* Ba2SiTe4 (P21/m), La substituting for Ba (site 2 of 2), 1 in 8: DFT-HSE06 substitution energy 1.2 eV
* FeCu2SiSe4 (Fmm2), Ga_Si center, 1 in 4: BEEF-vdW (remark: doubtful: it includes the strain energy of another functional's geometry) substitution energy -0.5 eV
* B20 AlPd, Na_Pd center, 1 in 16: MACE-MPA-0 (machine-learned potential) substitution energy 2.9 eV
* Ni6LaSi4 (P-6m2), Bi_Si center (9-fold site), 1 in 12: MACE-MPA-0 (machine-learned potential) substitution energy 2.6 eV
* NiTi2B2 (P4/mbm), Co_Ni center, 1 in 8: DFT-HSE06 substitution energy 0.2 eV
* RhBa3C3N3 (P63/m), Al_C center, 1 in 12: PET-OMat-S (machine-learned potential) substitution energy 1.5 eV
* GaZnScO4 (Imma), Cd_Ga center, 1 in 4: PET-OMat-S (machine-learned potential) substitution energy 3.5 eV
* Ta4SrO11 (P6322), Sb_Ta center (site 1 of 2), 1 in 8: DFT (LDA) (remark: doubtful: it includes the strain energy of another functional's geometry) substitution energy 5.1 eV